Computed values

| compound | symmetry | functional | remark | result | lab value |
|---|---|---|---|---|---|
| trigonal HgZn5S5Se | No. 156 | GGA-PBEsol | - | elastic constant C13 46.23 GPa; elastic constant C33 140.8 GPa; elastic constant C44 24.06 GPa; median of the optical transition energies 5.578 eV; isotropic Poisson ratio (VRH) 0.326; aggregate compressional wave velocity V_P 4.631 km s⁻¹ | - |
| tetragonal intermetallic Ti2Au2AlGa | No. 115 | r2SCAN meta-GGA | - | elastic constant C13 106.4 GPa; elastic constant C33 181.1 GPa; elastic constant C44 74.80 GPa; isotropic Poisson ratio (VRH) 0.311; aggregate compressional wave velocity V_P 4.861 km s⁻¹; polycrystalline transverse sound velocity 2.544 km s⁻¹ | - |
| WC-type MoC | - | GGA-PBEsol | - | elastic constant C13 179.3 GPa; elastic constant C33 895.9 GPa; elastic constant C44 275.3 GPa; isotropic Poisson ratio (VRH) 0.221; aggregate compressional wave velocity V_P 8.995 km s⁻¹; polycrystalline transverse sound velocity 5.380 km s⁻¹ | MoC (hexagonal): Poisson's ratio = 0.204 |
| rhombohedral Zr2BiAs (zirconium bismuth arsenide) | No. 166 | HSE06 hybrid DFT | - | elastic constant C13 82.56 GPa; elastic constant C33 161.7 GPa; elastic constant C44 79.31 GPa; isotropic Poisson ratio (VRH) 0.285; aggregate compressional wave velocity V_P 4.547 km s⁻¹; polycrystalline transverse sound velocity 2.494 km s⁻¹ | - |
| tetragonal Be4CdTe5 (beryllium cadmium telluride) | No. 119 | GGA-PBEsol | - | elastic constant C13 40.86 GPa; elastic constant C33 91.22 GPa; elastic constant C44 37.37 GPa; median of the optical transition energies 4.903 eV; isotropic Poisson ratio (VRH) 0.264; aggregate compressional wave velocity V_P 4.258 km s⁻¹ | - |
| trigonal Ca2CN2H2 | No. 164 | rev-vdW-DF2 | - | elastic constant C13 39.19 GPa; elastic constant C33 131.8 GPa; elastic constant C44 5.23 GPa; isotropic Poisson ratio (VRH) 0.373; aggregate compressional wave velocity V_P 6.190 km s⁻¹; polycrystalline transverse sound velocity 2.782 km s⁻¹ | - |
| rhombohedral Ga4AlPN6 | No. 146 | r2SCAN meta-GGA | - | elastic constant C13 89.71 GPa; elastic constant C33 399.4 GPa; elastic constant C44 15.59 GPa; isotropic Poisson ratio (VRH) 0.375 | - |
| rhombohedral VS2H | No. 160 | rVV10 | - | elastic constant C13 14.88 GPa; elastic constant C33 49.64 GPa; elastic constant C44 11.68 GPa; isotropic Poisson ratio (VRH) 0.265 | - |
| tetragonal La2ZrN2Se2 | No. 139 | GGA-PBEsol | - | elastic constant C13 43.15 GPa; elastic constant C33 156.6 GPa; elastic constant C44 41.69 GPa; isotropic Poisson ratio (VRH) 0.255; aggregate compressional wave velocity V_P 5.382 km s⁻¹; polycrystalline transverse sound velocity 3.085 km s⁻¹ | - |
| tetragonal HfZrTi2V2Ru2 | No. 115 | GGA-PBEsol | not the ground state | elastic constant C13 100.0 GPa; elastic constant C33 249.3 GPa; elastic constant C44 58.40 GPa; largest on-site spin moment 1.683 μB; isotropic Poisson ratio (VRH) 0.313; aggregate compressional wave velocity V_P 5.181 km s⁻¹ | - |
| rhombohedral TlVF6 (thallium vanadium fluoride) | No. 148 | r2SCAN meta-GGA | - | elastic constant C13 6.15 GPa; elastic constant C33 22.66 GPa; elastic constant C44 6.22 GPa; isotropic Poisson ratio (VRH) 0.321; aggregate compressional wave velocity V_P 2.008 km s⁻¹; polycrystalline transverse sound velocity 1.031 km s⁻¹ | - |
| tetragonal Nb2Ge (niobium germanide) | No. 139 | r2SCAN meta-GGA | - | elastic constant C13 110.0 GPa; elastic constant C33 368.6 GPa; elastic constant C44 77.65 GPa; isotropic Poisson ratio (VRH) 0.287; aggregate compressional wave velocity V_P 5.979 km s⁻¹; polycrystalline transverse sound velocity 3.268 km s⁻¹ | - |